Within r2SCAN+rVV10, lone vanadium atom on a free-standing one-layer 1H-WSe2 membrane with one vacant Se column (two Se atoms missing) (where the atom settles on the sheet) is found to have an electrons lost by V according to Bader charge analysis of 0.82 e, a Hirshfeld magnetic moment of V of 1.28 Bohr magnetons, a total spin moment M_tot of 1 Bohr magnetons and a nearest-neighbour V–W distance of 2.52 Å. one V atom on free-standing pristine monolayer 1T-HfSe2 (where it lands) was studied in r2SCAN+rVV10, where its electrons lost by V according to Bader charge analysis equals 1.13 e, its nearest-neighbour V–Se distance equals 2.39 Å and its nearest-neighbour V–Hf distance equals 3.23 Å. Rh-site V at the energy barrier top for 1/6[11-2] shear on (111) in rhodium metal (Rh) (Fm-3m) was studied in r²SCAN, where its Bader charge of V at the site nearest the fault plane equals 1.29 e, its dNN(V), site closest to fault plane equals 2.597 Å, its QTAIM charge of V at a site remote from the fault equals 1.30 e, its shortest bond length of V in the bulk-like region away from the fault equals 2.65 Å and its relaxation volume at a bulk-like site far from the fault plane equals -1.0 Å3. one V atom on a free-standing trigonal-prismatic (1H) NbS2 monolayer missing one S atom from its upper face (relaxed adsorption geometry, approach from above) was studied in rev-vdW-DF2, where its electrons lost by V according to Bader charge analysis equals 0.72 e, its Hirshfeld magnetic moment of V equals 1.25 Bohr magnetons, its total spin moment M_tot equals 1.08 Bohr magnetons, its nearest-neighbour V–S distance equals 2.28 Å and its nearest-neighbour V–Nb distance equals 2.62 Å.